TiN in Fm-3m, Ir on Ti's site, rich limits set by the pure elements or spontaneous vacancies, ignoring other compounds | optB86b-vdW on r²SCAN geometries (remark: not checked against measurements) | Ir impurity formation energy in the Ti-rich limit, referenced to bulk Ir 5.65 eV | Ir impurity formation energy in the N-rich limit, referenced to bulk Ir 3.13 eV